formula  space group  case  method  result
NdLaS6  -  sheet  DFT (PBEsol)  work function Φ 6.11 eV
tetragonal Sr4MgZr3O10  #119  -  CHGNet 0.3.0 (machine-learned potential)  V/N 17.6 A^3/atom
monoclinic GaAlBN3  #8  at 16 GPa  DFT (LDA)  calculated VBM–CBM gap 1.24 eV
trigonal TaMoS2Te2  #156  at 1 GPa  PBE+D3(BJ)  dilatation ΔV/V -1.842 %